DFT results

Task: estimate the revPBE result for Ti5Cr2N7 [C2/m] (C2/m order with 33% unlike pairs) (remark: doubtful: it includes the strain energy of another functional's geometry).
Answer: relative energy vs. the C2/m ordering with 38% heteroatomic pairs -6.644 meV/atom

Q: What does DFT-r2SCAN give for Sc5In2N7 [C2/m, no. 12] (C2/m ordering, 48% unlike pairs)?
A: The relative energy vs. the C2/m ordering with 38% heteroatomic pairs is 6.130 meV/atom.

Q: What does PET-OMat-S (machine-learned potential) give for Hf2Zr5N7 [C2/m, no. 12] (C2/m ordering, 48% unlike pairs)?
A: The relative energy vs. the C2/m ordering with 38% heteroatomic pairs is 0.920 meV/atom.